DFT results

## VCoP (P-62m), (11-21) surface
RPBE results
N adsorption energy (RPBE): -1.38 eV

## orthorhombic triiron boride, (011) surface plane
RPBE results
N adsorption energy (RPBE): -0.34 eV

## Y$_{5}$GaS$_{4}$ (I4/m, no. 87)
RPBE results
N adsorption energy (RPBE): -0.25 eV

## Th$_{2}$Ru$_{2}$In (Cmmm, no. 65), (010) surface plane
RPBE results
N adsorption energy (RPBE): -0.30 eV

## CoNiB$_{2}$ (P2$_{1}$/m, no. 11), (210) surface plane
RPBE results
N adsorption energy (RPBE): -0.05 eV

## Ti2Al5Ge (P-4m2), (112) surface
RPBE results
N adsorption energy (RPBE): -1.46 eV

## Lu$_{2}$Tc$_{3}$Ge (P6$_{3}$/mmc, no. 194), (0001) surface plane
RPBE results
N adsorption energy (RPBE): -0.86 eV
O adsorption energy (RPBE): -0.78 eV
ΔE_N* − ΔE_O* (RPBE): -0.08 eV

## Sc2Os3Ga (P63/mmc), (0001) surface, slab: large
RPBE results
N adsorption energy (RPBE): -0.63 eV
O adsorption energy (RPBE): -0.89 eV
ΔE_N* − ΔE_O* (RPBE): 0.26 eV

## Mg$_{4}$Ni$_{4}$RuRh$_{3}$In$_{4}$ (P$\bar{4}$3m, no. 215), (110) surface plane
RPBE results
N adsorption energy (RPBE): -0.70 eV
O adsorption energy (RPBE): -0.41 eV
ΔE_N* − ΔE_O* (RPBE): -0.29 eV

## CaY$_{6}$ThC$_{10}$ (Pm, no. 6), (001) surface plane
RPBE results
N adsorption energy (RPBE): -1.02 eV

## Ca$_{3}$InO (Pm$\bar{3}$m, no. 221), (100) surface plane
RPBE results
N adsorption energy (RPBE): -0.78 eV

## Co3Si (Pmmm), (001) surface, slab: large
RPBE results
N adsorption energy (RPBE): -0.56 eV
O adsorption energy (RPBE): 0.05 eV
ΔE_N* − ΔE_O* (RPBE): -0.61 eV

## TiNi12Zn3 (Im-3m), (111) surface
RPBE results
N adsorption energy (RPBE): -0.36 eV

## La$_{4}$SnSb$_{2}$ (I$\bar{4}$2d, no. 122), (211) surface plane
RPBE results
N adsorption energy (RPBE): -2.27 eV

## Nd$_{2}$NiSn (Cmcm, no. 63), (010) surface plane
RPBE results
remark: relaxed again to a volume 10% larger than its try's
N adsorption energy (RPBE): -0.82 eV

## Lu2Co2Ga (Immm), (001) surface
RPBE results
remark: relaxed again to a volume 8% larger than its try's
N adsorption energy (RPBE): -1.39 eV